Calculated properties

PBEsol+DMFT gives hexagonal Mn$_2$BiTe (P-6m2) a maximum long-time d-shell magnetic moment in the paramagnetic phase of 3.394 μB and a max. instantaneous d moment of 3.556 μB.

TM gives orthorhombic KAu$_3$Sn$_3$ (Pmmn) a density of states within about 0.4 eV of the Fermi energy of 0.340 states/eV per atom.

r2SCAN meta-GGA predicts that neutral antisite Zn on the Si sublattice (Zn$_\text{Si}$) in hexagonal Ni$_3$ZnSi$_2$ (P6/mmm) (36-atom cell, from the pure elements) has a defect formation enthalpy ΔH$_f$ of 0.99 eV.

optB88-vdW gives Ge substituting for In (next to 12 Cu, 1 In and 3 Mg) in MgCu8In3 (Cm) (1 in 9) a density of states within about 0.4 eV of the Fermi energy of 0.327 states/eV per atom.